First-principles data

We ran hybrid DFT (HSE06) on the calcium–hydrogen complex (Ca_Ga–H_i) in GaN (charge +1, spin 1/2, about C1 symmetry, nucleus: Ga with 4 N at 1.92 to 1.96 Å, 1.96 Å from the atom with the most spin) (remark: the isotropic part lacks core polarization) and found that its isotropic hyperfine parameter a(⁶⁹Ga) is -105 MHz and its ⁶⁹Ga anisotropic hyperfine parameter b (A∥ = a + 2b) is 1.91 MHz.